DFT results

Compound & Symmetry & Method & Remark & Mixing energy relative to Sn3Cl8 and Ge3Cl8 in the P21/c structure [meV/atom] \\
\hline
Sn2GeCl8 & P21/c & LDA & doubtful: it includes the strain energy of another functional's geometry & 5.659 \\